When C on O's site in MgO (Fm-3m) (charge -2, no free-carrier scattering, 1e20 defects/cm³) is calculated with HSE06 (partly with r²SCAN force constants) + T-matrix and Boltzmann transport (remark: the same calculation in r2SCAN missed its lab check on dopants that give free carriers; the defect's scattering is probably a little low), the lattice thermal conductivity at 200 K is 72.5 W/(m K), the lattice thermal conductivity at 400 K is 34.6 W/(m K) and the lattice thermal conductivity at 600 K is 22.3 W/(m K).
We ran HSE06 (partly with r²SCAN force constants) + T-matrix and Boltzmann transport on H in an interstitial position in c-BAs (charge state -1, free-carrier scattering neglected, defect concentration 1 × 10²⁰ cm⁻³) (remark: the same calculation in r2SCAN missed its lab check on dopants that give free carriers; from a small supercell, whose images affect the defect strongly) and found that its lattice thermal conductivity at 200 K is 277 W/(m K), its lattice thermal conductivity at 400 K is 172 W/(m K) and its lattice thermal conductivity at 600 K is 136 W/(m K).